[ωB97M-V/SMD//B3LYP-D4] Si-O scission by OH⁻(aq) in SiF₃-OGa(OH)₂(H₂O) (Ga silicate cluster), associative pathway, 3 additional explicit waters, etchant concentration 1 mol/L (remark: this method missed its lab check; includes the metal's uptake of water; the metal may hold too few waters; forms with a further bridge, which can be much lower, were left out): E_elec(RC) rel. to isolated reactants = -144.1 kJ mol⁻¹, relative electronic energy of TS1 (Si–O bond forming, separated reactants = 0) = -138.1 kJ mol⁻¹, ΔE_elec of the first intermediate (adduct) vs. separated reactants = -147.1 kJ mol⁻¹, E_el(TS2, H transfer) − E_el(separated reactants) = -133.2 kJ mol⁻¹, electronic energy of the second intermediate (adduct) relative to the isolated reactants = -167.4 kJ mol⁻¹, electronic energy of the hydrogen-transfer transition state (TS3) referenced to the infinitely separated reactants = -144.5 kJ mol⁻¹
[r2SCAN+rVV10] θ-TaN(0001) capped by a complete NH layer in place of the next N plane, reaction N-H* + SiMe3(NMe2) → N-SiMe3* + HNMe2 (first ligand exchange), 0.89 nm² surface cell (remark: its electronic state is in doubt): interatomic distance of the newly created Si-N bond in the reaction product = 1.73 Å
[HSE06] interstitial H in amorphous In-Ga-Sn oxide (In:Ga:Sn = 4:1:1), mean over samples (remark: a learned potential made the glass; not checked against measurements; the RPA puts such levels lower in energy): E_c − E(+1/-1) between the ground-state sites of the two charge states (q = -1: hydride only) = -1.33 eV
[PBE0-D3(BJ) on r2SCAN+rVV10 geometries] MgSiO₃ glass, reaction Si-O + HCl → Si-Cl + H-O of one molecule with one Si-O bond, one reaction site chosen for a low transition state: 1.55 Å bond, attacked Si 4-fold coordinated by O, leaving O linked to 1 Si and 1 Mg at 151° from the bond (remark: the same calculation in r2SCAN+rVV10 missed its lab check on reaction energies; a learned potential made the glass; other bonds change too; the search is unsure in glasses with a metal; the molecule falls apart with no barrier; the attacked bond doesn't fully break): energy of the product minus that of the free molecule plus the empty glass = 0.19 eV
[r2SCAN+rVV10] ordered Mg₀.₅Zn₀.₅Se [P4̄m2], Cr_Zn center, ordered alloy: local magnetic moment on the Cr atom in charge state 0, within its PAW sphere = 3.37 μB, local magnetic moment on the Cr atom in charge state -1, within its PAW sphere = 3.75 μB
[r2SCAN] amorphous gallium-zinc oxide (5:1 Ga:Zn), Ga atom (bonded to 4 O; 3.80 Å from the defect) at an O vacancy (charge 0; the missing O was bonded to 3 Ga; nearest metals Ga at 1.3 Å, Ga at 1.4 Å, Ga at 3.0 Å, Ga at 3.2 Å and Ga at 3.5 Å) (remark: such values missed their lab check; a learned potential made the glass; includes a lasting rearrangement of the glass): nuclear quadrupole coupling constant C_Q of ⁷¹Ga = 12.3 MHz, asymmetry parameter η of the electric field gradient tensor = 0.59
[HSE06] monoclinic HfO2 [P21/c], Sn on Hf's site next to interstitial N, charge +2, spin 1/2, about C1 symmetry, nucleus: Hf with 7 O at 2.02 to 2.24 Å and 1 N at 2.60 Å, 2.6 Å from the atom with the most spin: atomic spin population (Voronoi partitioning) = 0.001 electrons
[r2SCAN] Cu solute at the CSL-matched Rh(111)‖Ti(0001) interface, energetically preferred site, coverage of one solute per 1.00 nm², surface cells matched 16:13, misorientation 13.9°, Ti in-plane strains 1.6% and 1.6% (remark: an idealized interface, with no sites tried inside the Ti; a lower structure may exist): shortest Cu–Rh interatomic distance involving the solute = 2.62 Å, Bader charge of solute Cu = 0.22 e, Hirshfeld magnetic moment of the Cu solute = 0.00 μB, volume of the Voronoi polyhedron around the Cu solute = 13.6 Å3